Calculated properties

## hexagonal WSi2 in P6222
DFT-r2SCAN results
theoretical density: 9.96 g cm⁻³
energy above the convex hull of competing phases: 72 meV per atom
atomisation energy per atom: 6.01 eV atom⁻¹
observed: density = 10.12 g/cm³ (CrSi2 type (C40), X-ray density)

## CuRuO4 in Pnc2
DFT-r2SCAN results
theoretical density: 6.34 g cm⁻³
energy above the convex hull of competing phases: 35 meV per atom
atomisation energy per atom: 4.44 eV atom⁻¹
total density of states (TDOS) at EF: 0.19 per eV per atom

## MgInAlS4 in P3m1
r²SCAN+rVV10 results
theoretical density: 3.17 g cm⁻³
energy above the convex hull of competing phases: 50 meV per atom
atomisation energy per atom: 4.11 eV atom⁻¹

## Y3PdAl3Si2 in P-62m
DFT-r2SCAN results
theoretical density: 4.86 g cm⁻³
energy above the convex hull of competing phases: -26 meV per atom
atomisation energy per atom: 4.91 eV atom⁻¹
total density of states (TDOS) at EF: 0.37 per eV per atom

## Pt3Cu in Cmmm
DFT-r2SCAN results
theoretical density: 18.62 g cm⁻³
energy above the convex hull of competing phases: -19 meV per atom
atomisation energy per atom: 5.38 eV atom⁻¹
total density of states (TDOS) at EF: 0.73 per eV per atom

## double perovskite CaMnTi2O6 in P4_2mc
r²SCAN+U results
theoretical density: 4.41 g cm⁻³
energy above the convex hull of competing phases: 14 meV per atom

## AlB2-type tantalum diboride in P6/mmm
optB86b-vdW results
theoretical density: 12.23 g cm⁻³
energy above the convex hull of competing phases: 45 meV per atom
total density of states (TDOS) at EF: 0.33 per eV per atom
observed: density = 12.38 g/cm³

## chromium(III) fluoride in R-3c
r²SCAN+U results
theoretical density: 3.90 g cm⁻³
energy above the convex hull of competing phases: -209 meV per atom
observed: density = 3.78 g/cm³ (rhombohedral, specific gravity)

## dicobalt germanide in Pnma
r²SCAN+rVV10 results
theoretical density: 9.40 g cm⁻³
energy above the convex hull of competing phases: 73 meV per atom
atomisation energy per atom: 4.68 eV atom⁻¹
total density of states (TDOS) at EF: 0.56 per eV per atom
observed: Co2Ge (hexagonal, P63/mmc): density = 8.91 g/cm³

## perovskite samarium scandate
DFT-HSE06 results
theoretical density: 6.39 g cm⁻³
energy above the convex hull of competing phases: -8 meV per atom

## Cu3MgO4 in P4_2/m
r²SCAN+U results
theoretical density: 5.74 g cm⁻³
energy above the convex hull of competing phases: 95 meV per atom

## Zn3In2Te6 in R3
DFT-r2SCAN results
theoretical density: 5.58 g cm⁻³
energy above the convex hull of competing phases: 18 meV per atom
atomisation energy per atom: 2.58 eV atom⁻¹

## MgFe2O4 in Fd-3m
r²SCAN+U results
theoretical density: 4.38 g cm⁻³
energy above the convex hull of competing phases: 44 meV per atom
observed: density = 4.52 g/cm³ (spinel, given as specific gravity)

## ordered CdTe0.25Se0.75 in Pmm2
r²SCAN+rVV10 results
theoretical density: 5.66 g cm⁻³
energy above the convex hull of competing phases: 8 meV per atom
atomisation energy per atom: 2.64 eV atom⁻¹

## TaMo7 in C2/m
DFT-r2SCAN results
theoretical density: 11.14 g cm⁻³
energy above the convex hull of competing phases: 4 meV per atom
atomisation energy per atom: 5.99 eV atom⁻¹
total density of states (TDOS) at EF: 0.48 per eV per atom

## Sc4Te3 in I-43d
DFT-r2SCAN results
theoretical density: 5.78 g cm⁻³
energy above the convex hull of competing phases: 92 meV per atom
atomisation energy per atom: 4.34 eV atom⁻¹
total density of states (TDOS) at EF: 0.32 per eV per atom